First-principles data

r²SCAN+rVV10 predicts that C2H6KO6P (P21/c) has an electron DOS effective mass of 13 m_0, an effective conduction band density of states (300 K) of 1.1e+21 per cm³, a gap to the next-higher conduction band of 0.00 eV, a mh* of 19 m_0, an effective hole mass for density of states calculations of 14 m_0 and a 300 K effective density of valence-band states NV of 1.3e+21 per cm³. r²SCAN+rVV10 gives ThPb3Na2S6 (C2/m) an electron DOS effective mass of 0.45 m_0, an effective conduction band density of states (300 K) of 7.6e+18 per cm³, a gap to the next-higher conduction band of 0.31 eV, a mh* of 0.55 m_0, an effective hole mass for density of states calculations of 0.55 m_0 and a 300 K effective density of valence-band states NV of 1e+19 per cm³. r2SCAN meta-GGA gives RbLaW2O8 (rubidium lanthanum tungstate) (C2/m) an electron DOS effective mass of 8.8 m_0, an effective conduction band density of states (300 K) of 6.5e+20 per cm³, a gap to the next-higher conduction band of 0.00 eV, a mh* of 5.6 m_0, an effective hole mass for density of states calculations of 7.5 m_0 and a 300 K effective density of valence-band states NV of 5.1e+20 per cm³. r²SCAN+rVV10 gives UHI2 (R3m) an electron DOS effective mass of 1.1 m_0, an effective conduction band density of states (300 K) of 3e+19 per cm³, a ΔE to next CB (same spin) of 0.20 eV, a mh* of 8.5 m_0, an effective hole mass for density of states calculations of 11 m_0 and a 300 K effective density of valence-band states NV of 9.4e+20 per cm³. r²SCAN+U+rVV10 gives SnMnGeCl6 (P-31c) an electron DOS effective mass of 4.6 m_0, an effective conduction band density of states (300 K) of 2.5e+20 per cm³, a ΔE to next CB (same spin) of 0.00 eV, a mh* of 0.75 m_0, an effective hole mass for density of states calculations of 0.72 m_0 and a 300 K effective density of valence-band states NV of 1.5e+19 per cm³. r²SCAN+U gives MnNiMg14O16 (Pmmm) an electron DOS effective mass of 14 m_0, an effective conduction band density of states (300 K) of 1.4e+21 per cm³, a ΔE to next CB (same spin) of 0.01 eV, a mh* of 2.6 m_0, an effective hole mass for density of states calculations of 3.8 m_0 and a 300 K effective density of valence-band states NV of 1.9e+20 per cm³. r2SCAN meta-GGA predicts that Ag3VO4 (silver orthovanadate) (Pmn21) has an electron DOS effective mass of 1.1 m_0, an effective conduction band density of states (300 K) of 2.9e+19 per cm³, a gap to the next-higher conduction band of 1.46 eV, a mh* of 1.9 m_0, an effective hole mass for density of states calculations of 3.4 m_0 and a 300 K effective density of valence-band states NV of 1.6e+20 per cm³. r²SCAN+U predicts that Fe5CaO7 (Cmcm) has an electron DOS effective mass of 17 m_0, an effective conduction band density of states (300 K) of 1.8e+21 per cm³, a ΔE to next CB (same spin) of 0.00 eV, a mh* of 11 m_0, an effective hole mass for density of states calculations of 15 m_0 and a 300 K effective density of valence-band states NV of 1.4e+21 per cm³. r²SCAN+rVV10 predicts that AuFrS (Cmcm) has an electron DOS effective mass of 0.78 m_0, an effective conduction band density of states (300 K) of 1.7e+19 per cm³, a gap to the next-higher conduction band of 0.21 eV, a mh* of 1.1 m_0, an effective hole mass for density of states calculations of 1.4 m_0 and a 300 K effective density of valence-band states NV of 4.2e+19 per cm³. r2SCAN meta-GGA predicts that ZrSr3F10 (Cmcm) has an electron DOS effective mass of 9.5 m_0, an effective conduction band density of states (300 K) of 7.3e+20 per cm³, a gap to the next-higher conduction band of 0.01 eV, a mh* of 11 m_0, an effective hole mass for density of states calculations of 7.9 m_0 and a 300 K effective density of valence-band states NV of 5.6e+20 per cm³. r2SCAN meta-GGA predicts that ordered Ba0.5Ca0.5F2 (I41/amd) has an electron DOS effective mass of 0.54 m_0, an effective conduction band density of states (300 K) of 1e+19 per cm³, a gap to the next-higher conduction band of 0.39 eV, a mh* of 4.2 m_0, an effective hole mass for density of states calculations of 11 m_0 and a 300 K effective density of valence-band states NV of 9.6e+20 per cm³. r²SCAN+U gives SrFe12O19 (P63/mmc) an electron DOS effective mass of 3.6 m_0, an effective conduction band density of states (300 K) of 1.7e+20 per cm³, a ΔE to next CB (same spin) of 0.00 eV, an energy separation to the opposite-spin conduction band minimum of 0.33 eV, a mh* of 3.0 m_0 and an effective hole mass for density of states calculations of 3.6 m_0.